Simulation summary

crystal; space group; method; density [g/cm³]; mean distance to the nearest neighbour [Å]; lattice constant a [Å]; lattice constant b [Å]; lattice constant c [Å]; β of the conventional cell [°]
GeSn3O4; Cm; rev-vdW-DF2; 5.968; 2.073; 4.963; 4.682; 11.81; 92.47